Computed values

Formula & System & Functional & Remark & Relative change in ideal tensile strength, (σ$_{max}$ − σ$_{max}$(clean GB))/σ$_{max}$(clean GB) [%] \\
\hline
substitutional F at the Σ5(310)[001] symmetric tilt grain boundary in fcc Cu & one F atom per 0.20 nm² of boundary, pulled along its normal at 0 K with the lateral lattice held, 40-site bicrystal 3.6 Å across at its narrowest with boundaries 12 Å apart & DFT (PBEsol) & not checked against measurements & -27.1 \\